ZrSiO4 (I41/amd), interstitial H next to interstitial H, charge +1, spin 1/2, about C1 symmetry, nucleus: Si with 4 O at 1.60 to 1.69 Å, 3.87 Å from the atom with the most spin
functional: PBEsol on HSE06 geometries
remark: this charge is never the stable one; the isotropic part lacks core polarization
isotropic ²⁹Si hyperfine parameter A_iso: -7.75 MHz
²⁹Si anisotropic hyperfine parameter b (with A∥ = a + 2b): -0.28 MHz

c-Si, complex of substitutional Se and substitutional Zn (Se_Si–Zn_Si), charge +1, spin 1/2, about Cs symmetry, nucleus: Si with 4 Si at 2.35 to 2.36 Å, 3.8 Å from the atom with the most spin, mean of 2 alike, the higher in isotropic coupling's size of 2 such
functional: r2SCAN on HSE06 geometries
remark: probably depends on the cell's size; the isotropic part lacks core polarization
isotropic ²⁹Si hyperfine parameter A_iso: -7.16 MHz
²⁹Si anisotropic hyperfine parameter b (with A∥ = a + 2b): -2.80 MHz

4H-SiC, complex of an Al dopant on a Si site and a Cl dopant on a C site (Al_Si–Cl_C), 4H polytype, charge +1, spin 1/2, on the hexagonal site of C and the hexagonal site of Si, about Cs symmetry, nucleus: Si with 3 C at 1.83 Å, 1 Cl at 2.48 Å and 3 Si at 2.62 to 2.64 Å, with the most spin
functional: r2SCAN on HSE06 geometries
remark: the isotropic part lacks core polarization
isotropic ²⁹Si hyperfine parameter A_iso: -129 MHz
²⁹Si anisotropic hyperfine parameter b (with A∥ = a + 2b): -43.7 MHz

alpha-quartz SiO2 (P3221), Te dopant on an O site (Te_O), charge +1, spin 1/2, about C1 symmetry, nucleus: Si with 3 O at 1.59 to 1.60 Å and 1 Te at 2.47 Å, 2.47 Å from the atom with the most spin, mean of 2 alike
functional: r2SCAN on HSE06 geometries
remark: the isotropic part lacks core polarization
isotropic ²⁹Si hyperfine parameter A_iso: 25.9 MHz
²⁹Si anisotropic hyperfine parameter b (with A∥ = a + 2b): 1.21 MHz

hafnon (HfSiO4), complex of a Si-on-Hf antisite defect and a H interstitial defect (Si_Hf–H_i), charge +2, spin 1/2, about C1 symmetry, nucleus: Si with 5 O at 1.68 to 1.92 Å and 1 Si at 2.51 Å, part of the defect, 3.18 Å from the atom with the most spin
functional: PBEsol on HSE06 geometries
remark: the isotropic part lacks core polarization
isotropic ²⁹Si hyperfine parameter A_iso: 1.38 MHz
²⁹Si anisotropic hyperfine parameter b (with A∥ = a + 2b): -0.25 MHz

beta-Si3N4, complex of a C dopant on a Si site and a Ge dopant on a Si site (C_Si–Ge_Si), charge -1, spin 1/2, about C1 symmetry, nucleus: Si with 4 N at 1.72 to 1.75 Å, 2.75 Å from the atom with the most spin
functional: DFT-HSE06
remark: the isotropic part lacks core polarization
isotropic ²⁹Si hyperfine parameter A_iso: -45.2 MHz
²⁹Si anisotropic hyperfine parameter b (with A∥ = a + 2b): -2.22 MHz

sapphire (Al2O3), complex of a Ca dopant on an Al site and a Si dopant on an Al site (Ca_Al–Si_Al), charge +2, spin 1, about C1 symmetry, nucleus: Si with 6 O at 1.80 to 1.84 Å, part of the defect, 5.28 Å from the atom with the most spin
functional: r2SCAN on HSE06 geometries
remark: the isotropic part lacks core polarization
isotropic ²⁹Si hyperfine parameter A_iso: 0.50 MHz
²⁹Si anisotropic hyperfine parameter b (with A∥ = a + 2b): -0.08 MHz

zinc-blende GaP (F-43m), complex of a Si dopant on a Ga site and a P monovacancy (Si_Ga–V_P), charge +1, spin 1/2, about Cs symmetry, nucleus: Si with 3 P at 2.29 Å, part of the defect and with the most spin
functional: DD-PBE0 on HSE06 geometries
remark: this charge is never the stable one; the isotropic part lacks core polarization
isotropic ²⁹Si hyperfine parameter A_iso: -579 MHz
²⁹Si anisotropic hyperfine parameter b (with A∥ = a + 2b): -35.4 MHz

m-HfO2, complex of a Mg dopant on a Hf site and a Si dopant on a Hf site (Mg_Hf–Si_Hf), charge -1, spin 1/2, about C1 symmetry, nucleus: Si with 5 O at 1.67 to 1.84 Å, part of the defect, 1.72 Å from the atom with the most spin
functional: DFT-HSE06
remark: this charge is never the stable one; the isotropic part lacks core polarization
isotropic ²⁹Si hyperfine parameter A_iso: 22.0 MHz
²⁹Si anisotropic hyperfine parameter b (with A∥ = a + 2b): -0.54 MHz

zinc-blende Si0.5Ge0.5, Fe dopant on a Si site (Fe_Si), an ordered alloy, charge -2, spin 2, about Td symmetry, nucleus: Si with 4 Ge at 2.38 to 2.40 Å, 3.94 Å from the atom with the most spin, mean of 12 alike
functional: DD-PBE0 on HSE06 geometries
remark: rough, as it's sensitive to the k-mesh; the isotropic part lacks core polarization
isotropic ²⁹Si hyperfine parameter A_iso: -5.97 MHz
²⁹Si anisotropic hyperfine parameter b (with A∥ = a + 2b): -1.03 MHz

w-AlN, complex of a Si dopant on an Al site and an Al monovacancy (Si_Al–V_Al), charge +1, spin 3/2, about C1 symmetry, nucleus: Si with 4 N at 1.70 to 1.79 Å, part of the defect, 5.02 Å from the atom with the most spin
functional: PBEsol on HSE06 geometries
remark: the ground state is unsure; the isotropic part lacks core polarization
isotropic ²⁹Si hyperfine parameter A_iso: 3.73 MHz
²⁹Si anisotropic hyperfine parameter b (with A∥ = a + 2b): -0.19 MHz

sinoite (Si2N2O), Mn dopant on a Si site (Mn_Si), charge -1, spin 2, about C1 symmetry, nucleus: Si with 1 O at 1.63 Å and 3 N at 1.68 to 1.73 Å, 2.96 Å from the atom with the most spin
functional: DFT-HSE06
remark: the isotropic part lacks core polarization
isotropic ²⁹Si hyperfine parameter A_iso: -4.86 MHz
²⁹Si anisotropic hyperfine parameter b (with A∥ = a + 2b): -0.65 MHz